Simulation summary

| Crystal | Space group | Case | Functional | Remark | Separation of atomic planes 1 and 2 from the top after relaxation [Å] | Separation of atomic planes 2 and 3 from the top after relaxation [Å] | Separation of atomic planes 3 and 4 from the top after relaxation [Å] |
|---|---|---|---|---|---|---|---|
| cubic cobalt disilicide | Fm3̄m, cubic | isolated 0.71 nm thick (100) slab, thickness 5 atomic layers, two Si-terminated surfaces, plus an ordered top-side O adlayer, areal density 7.1 at./nm² | r2SCAN | - | 1.256 | 1.393 | 1.297 |
| cubic rhodium | Fm3̄m, cubic | isolated 0.76 nm thick (100) slab, 4 layers of atoms, upper face decorated with ordered chlorine adatoms at an areal density of 6.9 nm⁻² | r2SCAN | - | 1.885 | 1.903 | 1.829 |
| cubic IrAl | Pm3̄m, cubic | isolated 1.05 nm thick (100) slab, 7 atomic planes, top and bottom surfaces terminated by aluminum | r2SCAN | magnetic here, unlike the bulk, perhaps spuriously | 1.474 | 1.555 | 1.514 |
| RuAl | Pm-3m | free-standing 0.78 nm thick (111) film, 9 atomic layers, both faces Al-terminated, with 6.5 Cl atoms/nm² adsorbed in an ordered layer on the top face | r2SCAN | - | 0.658 | 0.977 | 0.835 |